First-principles data

crystal  system  functional  remark  a_iso(²⁷Al) [MHz]  ²⁷Al anisotropic hyperfine constant b (A∥ = a + 2b) [MHz]
2H-AlN  Ca–vacancy complex (Ca(Al)–V(N)), charge +1, spin 1/2, about Cs symmetry, nucleus: Al with 3 N at 1.82 to 1.84 Å, 3.75 Å from the atom with the most spin  PBEsol on HSE06 geometries  the isotropic part lacks core polarization  -2.26  2.54
corundum (Al2O3)  Os substitutional on Al, charge +2, spin 3/2, about C3 symmetry, nucleus: Al with 6 O at 1.84 to 1.96 Å, 3.33 Å from the atom with the most spin, mean of 3 alike  PBEsol on HSE06 geometries  the isotropic part lacks core polarization  4.36  0.90